Calculated properties

Task: estimate the r2SCAN+rVV10 result for SnLiK2Cl5 [Cmc21, No. 36].
Answer: ⟨V_Bader⟩(K) 21.3 Å³, ⟨V_Bader⟩(Li) 4.0 Å³, ⟨V_Bader⟩(Sn) 27.1 Å³ and ⟨V_Bader⟩(Cl) 34.4 Å³